WSSe (R3m), sheet, 1 layer by HSE06@PBE (remark: doubtful) → electron affinity χ 3.64 eV
cubic CdF<sub>2</sub> (1 1 0) surface, 15.2 Å film by PBEsol → electron affinity χ 4.58 eV [expt.: CdF2 (fluorite, Fm-3m): electron affinity = 4 eV (single crystal, photoemission yield)]
MgZnBr<sub>4</sub>, free-standing 2D crystal by PBEsol → electron affinity χ 3.57 eV
MnPtS4 (P2/m), sheet, 1 layer by r2SCAN → electron affinity χ 5.38 eV